Simulation summary

Calculations on Co4 Sn6 Y1 (space group No. 121) with hybrid DFT (HSE06) yield a theoretical bandgap of 0.00 eV.